Computed values

Crystal  Space group  System  Method  BEEF-vdW formation energy [eV/atom]  BEEF-vdW ensemble standard deviation of the formation energy [eV/atom]  Ensemble uncertainty of the reaction energy for formation from the competing phases [meV per atom]  Fraction of ensemble samples in which its formation from the competing phases is energetically favourable [%]
Si13C12N  R3  compare: mixture  BEEF-vdW  -0.228  0.103  17  0.00
calcium terbium scandium telluride (CaTb3Sc4Te8)  R-3m  compare: mixture  BEEF-vdW  -1.190  0.178  21  0.00
intermetallic Ca2Pd6Al  Fm-3m  compare: mixture  BEEF-vdW  -0.712  0.132  60  36
Ni3SiH  R-3c  compare: mixture  BEEF-vdW  -0.256  0.100  21  0.00
Ni10Si3O16  R-3m  compare: mixture  BEEF-vdW  -1.311  0.220  15  6
Li3Zr3TiNi4In3Pb  Cm  compare: mixture  BEEF-vdW  -0.324  0.085  36  2